DFT results

compound & symmetry & method & remark & formation energy referenced to the I4/mmm phases of Rb2GeI4 and K2GeI4 [meV atom⁻¹] \\
\hline
K3RbGe2I8 & No. 38 & PET-MAD-S 1.6+D3(BJ) (machine-learned potential) & doubtful: the cell and its end members may not have kept one structure & 0.734 \\